Calculated properties

When the arsenic interstitial (As_i) in AlN (charge-neutral, 1 unpaired spin) is calculated with HSE, the on-site force constant of As (softest direction) is 5.4 eV/Å², the on-site force constant of As (intermediate direction) is 26.3 eV/Å² and the on-site force constant of As (stiffest direction) is 38.1 eV/Å².
When an arsenic-on-oxygen substitution (As_O) in tetragonal rutile SnO2 (q = +3, off-site relaxation to a geometry resembling As_i + neighboring vacancy) is calculated with HSE, the on-site force constant of As (softest direction) is 19.4 eV/Å², the on-site force constant of As (intermediate direction) is 21.6 eV/Å² and the on-site force constant of As (stiffest direction) is 23.3 eV/Å².